At the r2SCAN meta-GGA level, Li2CoAgH6 (P-3m1) shows a CBM effective mass of 0.58 m_0. According to r2SCAN+U, Mg30NiTiO32 (P4/mmm) has a CBM effective mass of 15.00 m_0. At the r2SCAN meta-GGA level, Y2Cu2O2SeS (P4mm) shows a CBM effective mass of 0.38 m_0. At the r2SCAN meta-GGA level, K3Ac(BO3)2 (P-3m1) shows a CBM effective mass of 0.52 m_0. At the r2SCAN+rVV10 level, C12H14N2O3 (P-1) shows a CBM effective mass of 11.00 m_0. According to r2SCAN+rVV10, C6H18Cl2N2O4 (P1) has a CBM effective mass of 6.80 m_0. At the r2SCAN+rVV10 level, TlCu2Br3 (Cmcm) shows a CBM effective mass of 0.59 m_0. According to r2SCAN meta-GGA, LiVSeS (P63mc) has a CBM effective mass of 2.50 m_0. At the r2SCAN+rVV10 level, MgCd3Cl8 (R-3m) shows a CBM effective mass of 0.41 m_0. At the r2SCAN+rVV10 level, C6H2NF5 (Cc) shows a CBM effective mass of 0.64 m_0. At the r2SCAN meta-GGA level, Ca2Hf7O16 (R-3) shows a CBM effective mass of 4.70 m_0. According to r2SCAN meta-GGA, CaTi2SnO6 (Amm2) has a CBM effective mass of 1.50 m_0. At the r2SCAN meta-GGA level, SbO(AsO4) (C2/c) shows a CBM effective mass of 0.45 m_0. At the r2SCAN meta-GGA level, InHf3F15 (R-3c) shows a CBM effective mass of 2.20 m_0. At the r2SCAN meta-GGA level, Ba3Al2(HPO3)6 (R-3) shows a CBM effective mass of 1.50 m_0. At the r2SCAN meta-GGA level, LiPm2IrO6 (P2_1/c) shows a CBM effective mass of 5.00 m_0.